Computed values

Within scalar-relativistic r2SCAN, an isolated pair of neutral Br and Os atoms (lowest electronic state found, spin-unrestricted) is found to have an expectation value of the S² operator with the atoms 1.4 Å apart of 0.76, an expectation value of the S² operator with the atoms 1.5 Å apart of 3.77, an expectation value of the S² operator with the atoms 1.6 Å apart of 3.78, an expectation value of the S² operator with the atoms 1.8 Å apart of 3.78, an expectation value of the S² operator with the atoms 2 Å apart of 3.79 and an expectation value of the S² operator with the atoms 2.2 Å apart of 3.80.